CdVO3 [Pnma, No. 62], neutral oxygen vacancy (Vac_O) (1-fold site), relative to the pure elements, supercell of 40 atoms by PBEsol → defect formation enthalpy ΔHf 4.49 eV
YPt2B2C [I4/mmm], neutral C interstitial, 30-atom cell, from the pure elements by AM05 (remark: doubtful: it includes the strain energy of another functional's geometry) → defect formation enthalpy ΔHf 2.75 eV
Ca2AuO2Br [R-3m, No. 166], neutral gold vacancy (VAu), relative to the pure elements, supercell of 24 atoms by PET-OMat-S (machine-learned potential) → defect formation enthalpy ΔHf 1.40 eV
RbKMgH4 [I4mm, No. 107], neutral magnesium vacancy (VMg), relative to the pure elements, supercell of 63 atoms by PBEsol+D3 (remark: doubtful: it includes the strain energy of another functional's geometry) → defect formation enthalpy ΔHf 5.88 eV
Mg2Rh2Si [P4/mbm], neutral C interstitial, 40-atom cell, from the pure elements by PET-OMat-S (machine-learned potential) → defect formation enthalpy ΔHf 1.99 eV
KNa2 [P63/mmc, No. 194], neutral interstitial sodium (Na_i), 36-site supercell, μ_K at the K-rich limit by r2SCAN → defect formation enthalpy ΔHf 0.61 eV
Ti5TaIr2 [P-4m2, No. 115], neutral titanium vacancy (VTi) (site 1 of 2), relative to the pure elements, supercell of 32 atoms by PBEsol → defect formation enthalpy ΔHf 2.90 eV
MgHfPtPd [F-43m], neutral Pt-on-Hf antisite, 32-atom cell, from the pure elements by PBEsol → defect formation enthalpy ΔHf 1.30 eV
NbSi3C4 [Pm], neutral F interstitial, 32-atom cell, from the pure elements by PET-MAD-S 1.6 (machine-learned potential) → defect formation enthalpy ΔHf -0.03 eV
ordered Sn0.25Ge0.75 [I-42d, No. 122], neutral interstitial hydrogen (H_i), 32-site supercell, μ_Ge at the Ge-rich limit by PET-OMat-S (machine-learned potential) → defect formation enthalpy ΔHf 0.92 eV
In2GaAs3 [P21, No. 4], neutral antisite gallium on the indium sublattice (GaIn) (site 1 of 2), relative to the pure elements, supercell of 24 atoms by LDA (remark: doubtful: it includes the strain energy of another functional's geometry) → defect formation enthalpy ΔHf 0.01 eV
Sr2TiPd3As4 [P-4m2, No. 115], neutral antisite palladium on the titanium sublattice (PdTi), relative to the pure elements, supercell of 40 atoms by vdW-DF3-opt2 (remark: doubtful: it includes the strain energy of another functional's geometry) → defect formation enthalpy ΔHf 0.56 eV